Calculated properties

1. interstitial O in amorphous In-Zn oxide (In:Zn = 2:1), at a site where it rests at charge 0 as a peroxide ion, with O bonded to In at 2.07 Å, In at 2.37 Å, and O bonded to Zn at 2.02 Å, In at 2.26 Å, In at 2.28 Å: HISS (remark: a learned potential made the glass; not checked against measurements, and a related check on crystals missed; a single hole may be bound too weakly; one site in one model; includes a lasting rearrangement of the glass) (-/0) charge transition level below the CBM 0.48 eV, (2-/-) charge transition level below the CBM 1.86 eV, (-/0) charge transition level above the VBM 2.28 eV, (2-/-) charge transition level above the VBM 0.89 eV
2. first transition state in the aqueous cleavage of the Si-Cl bond of Si(OSiH3)(OH)2-Cl (a cluster model of SiO2 with leftover Cl) by acid hydrolysis with H3O⁺, 3 further explicit waters, etchant at 1 mol/L, associative path; at this point: Si-O forms: ωB97M-V/SMD//B3LYP-D4 Wiberg bond order between the central Si and the leaving Cl 0.74, IAO partial charge of the central Si 1.77 e, IAO charge on the leaving Cl -0.44 e, Wiberg bond index (WBI) for the incipient Si–O bond 0.21
3. N on O's site in a stack of monoclinic HfO2(010) between Mo(110) electrodes with 5.6 more O per nm², 7.3 Å from the electrode's outer plane at interface 1, in the monoclinic HfO2, at a site bonded to 3 Hf, 9.4×10¹³ per cm²: LAK (remark: one site in one model) charge state q(EF = EF,electrode) -1 e, ΔN_Bader of the electrode due to the defect (positive for electrons gained) -0.40, charge state of the N atom by Bader charge partitioning -1.72 e
4. magnesium and tungsten co-doped tetragonal-phase Hf0.5Zr0.5O2 (P42/nmc), at 3.12% and 3.12% of cation sites, respectively, stress-free, Hf15Zr15MgWO64 SQS supercell, one configuration: r²SCAN+rVV10 effective coordination number of magnesium 5.9, mean bond length around Mg 2.134 angstrom, effective coordination number of hafnium 6.5, mean bond length around Hf 2.132 angstrom, effective coordination number of zirconium 6.6, mean bond length around Zr 2.147 angstrom
5. a-InGaZnO (In:Ga:Zn = 2:3:1), O atom (bonded to 1 In and 2 Ga; 3.91 Å from the defect) at an O vacancy holding one H (charge -1; as H on metal; the missing O was bonded to 1 In and 2 Ga; nearest metals Ga at 1.8 Å, Ga at 1.8 Å, In at 2.1 Å, Ga at 3.6 Å and Ga at 3.6 Å): DFT (r2SCAN) (remark: such values missed their lab check; a learned potential made the glass; it may ionize in a larger cell; metals trap two of the electrons, and in HSE06 such forms are almost never as stable as charge +1) ¹⁷O QCC (C_Q) 6.29 MHz, quadrupolar asymmetry parameter ηQ 0.14
6. alpha-quartz SiO2 in P3221, B on Si's site next to C on Si's site, charge 0, C1 symmetry, local vibrational mode: the highest of 6, mainly a stretch of O-C: RPBE at r²SCAN's lattice (remark: its lab check passed, but had no case like this) harm. freq. 1720 1/cm
7. clean (100)-oriented TiN surface, reaction [C2H3O2]* + Ru(C6H6)(chd) → [C2H3O2]Ru(C6H6)* + chd (Ru(C6H6)(chd) = (benzene)(1,3-cyclohexadiene)ruthenium) at a full inhibitor layer of acetic acid (bound by AcOH → C2H3O2* + ½ H2; 5.6 per nm²), 1.78 nm² surface unit cell, gas-phase pressure of 10 Pa: transition-state theory on r²SCAN+rVV10 (remark: not checked against measurements; a higher saddle may lie on the way; from a constrained structure, not a true saddle; the constraint may raise the top; with estimated vibrations) Arrhenius activation energy of the reaction from the adsorbed state at 250 °C 4.41 eV, log10 A (s⁻¹), reaction from the adsorbed state, 250 °C 13.0, log10 k_fwd (k_fwd in s⁻¹, adsorbed reactant) at 250 °C -29.5, log10 of the fraction of impinging molecules that react at 250 °C -42.7
8. the gas-phase dissociation Si(nPr)F2 → SiF2 + nPr: B2GP-PLYP-D3(BJ)//ωB97X-D3(BJ) (remark: not checked against measurements) ΔE_diss(0 K) 1.64 eV